Simulation summary

When TlPdF₃ in Pm3̄m is calculated with r2SCAN, the volume is 15.9 Å3/atom. When CuMnF₄ in I4₁md is calculated with r2SCAN+U, the largest site-resolved magnetic moment is 4.24 Bohr magnetons and the μ_0M_s is 0.62 T. We ran r2SCAN on Fe₄CoNi₃ in P4/mmm and found that its density is 8.44 g/cm3, its energy relative to the most stable decomposition products is 63 meV atom⁻¹, its cohesive energy Ec is 4.74 eV atom⁻¹ and its density of states at the Fermi energy is 0.81 per eV per atom. We ran PBE on A15 Mo3Sn in Pm-3n and found that its volume is 16.8 Å3/atom. We ran r2SCAN on LiGd₄RhSi₄ in P2₁/m and found that its volume is 20.7 Å3/atom. We ran r2SCAN+rVV10 on Cr2CF2 in P-3m1 and found that its volume is 10.5 Å3/atom. When Y4Ag4O9 in Cm is calculated with r2SCAN, the magnetization M is 0.00 μ_B/atom. We ran HSEsol on chalcopyrite CuBS₂ and found that its volume is 13.8 Å3/atom.